First-principles data

[DFT-r2SCAN] amorphous Hf76Sc14Ta10 oxide (remark: a learned potential made the glass): static relative permittivity ε_r = 18.978
[r2SCAN+rVV10] a-Ge–Te–Se (43 at.% Ge, 21 at.% Te and 36 at.% Se) (remark: a learned potential made the glass): phonon heat capacity C_v(100 K) in the harmonic approximation = 0.210 J g⁻¹ K⁻¹, phonon heat capacity C_v(150 K) in the harmonic approximation = 0.246 J g⁻¹ K⁻¹, phonon heat capacity C_v(200 K) in the harmonic approximation = 0.262 J g⁻¹ K⁻¹, phonon heat capacity C_v(250 K) in the harmonic approximation = 0.271 J g⁻¹ K⁻¹, phonon heat capacity C_v(300 K) in the harmonic approximation = 0.276 J g⁻¹ K⁻¹, phonon heat capacity C_v(400 K) in the harmonic approximation = 0.281 J g⁻¹ K⁻¹
[DFT-HSE06] amorphous lanthanum-hafnium-oxygen (18.2 at.% La, 18.2 at.% Hf and 63.6 at.% O), carbon substitutional on oxygen (CO), averaged over sites (remark: this method failed its lab check; a learned potential made the glass): charge-state transition level (-1/-2) referenced to the VBM = 3.38 eV, charge-state transition level (-1/-2) under the CBM = 1.96 eV, charge-state transition level (+1/-1) referenced to the VBM = 3.50 eV, charge-state transition level (+1/-1) under the CBM = 1.83 eV, charge-state transition level (0/-2) referenced to the VBM = 3.49 eV, charge-state transition level (0/-2) under the CBM = 1.84 eV
[r2SCAN+rVV10] a-Ti0.39Y0.35Zr0.26Ox (remark: a learned potential made the glass): 300 K min. thermal conductivity (Cahill-Pohl) = 1.1 W/m-K, high-temperature minimum thermal conductivity (Cahill model) = 1.3 W/m-K, longitudinal sound velocity v_l = 6.08 km s⁻¹, transverse sound velocity = 3.11 km s⁻¹